Simulation summary

Task: estimate the GGA-PBEsol result for B2 ruthenium aluminide (+2.4% biaxial strain parallel to (001), zero out-of-plane strain).
Answer: D(E) averaged from about 0.2 eV below to about 0.2 eV above EF 0.822 states/eV per atom, mean Fermi speed 5.387 10⁵ m/s and average in-plane stress (tensile positive) 10.62 GPa

Q: What does r²SCAN give for cubic Co3NiSi8 (space group Pm-3m)?
A: The calculated energy gap is 0.00 eV.

Q: What does GGA-PBE give for monoclinic MgHg3S3Se (space group Pm) ((001) biaxial strain, ε = -2%)?
A: The lattice parameter a is 6.793 angstrom, the cell length b is 4.162 angstrom, the lattice constant c is 7.468 angstrom, the mass density is 6.301 g/cm³, the mean distance to the closest neighbouring atom is 2.542 angstrom and the shortest Hg–neighbor distance in the first coordination shell is 2.566 angstrom.

Q: What does GFN1-xTB (tight binding) give for trigonal GeSi5C6 (space group P3m1) (under 6 GPa pressure)?
A: The calculated energy gap is 2.33 eV.

Q: What does RPBE give for monoclinic Sr2RuNbO6 (space group C2/m) ((001) biaxial strain, ε = -1.6%)?
A: The magnetization M is 0.10 Bohr magnetons per atom.

Q: What does r²SCAN+D3(BJ) give for cubic Sr2AlBiO6 (space group Fm-3m) (under 3 GPa pressure)?
A: The me* is 0.24 m₀.

Task: estimate the HSE06@PBE result for tetragonal K2SnI6 (space group P4/mnc).
Answer: calculated energy gap 1.30 eV

Q: What does PBE+D3(BJ) give for monoclinic WMoS4 (space group Pm)?
A: The heat of formation is -0.99 eV atom⁻¹.